Calculated properties

| formula | symmetry | method | result |
|---|---|---|---|
| GdPS4 | I4_1/acd, #142 | DFT (r2SCAN) | highest phonon frequency 598 cm-1; mean phonon frequency 249 cm-1; Debye temperature of the mean phonon frequency 478 K; widest phonon gap 124 cm-1; zero point energy 46.3 meV/atom; isochoric specific heat at 298 K 0.407 J/(g K) |
| Mg(HSeO3)2 | P2_1/c, #14 | DFT (r2SCAN) | highest phonon frequency 3043 cm-1; highest longitudinal phonon frequency at gamma 3043 cm-1; mean phonon frequency 603 cm-1; Debye temperature of the mean phonon frequency 1157 K; widest phonon gap 1568 cm-1; zero point energy 112.1 meV/atom |
| BaTb2O4 | Pnma | DFT (r2SCAN) | highest phonon frequency 579 cm-1; highest longitudinal phonon frequency at gamma 579 cm-1; mean phonon frequency 262 cm-1; Debye temperature of the mean phonon frequency 503 K; widest phonon gap 22 cm-1; zero point energy 48.7 meV/atom |
| Ba3BPS7 | Pnma | r2SCAN+rVV10 | highest phonon frequency 870 cm-1; mean phonon frequency 241 cm-1; Debye temperature of the mean phonon frequency 463 K; widest phonon gap 231 cm-1; zero point energy 44.9 meV/atom; isochoric specific heat at 298 K 0.380 J/(g K) |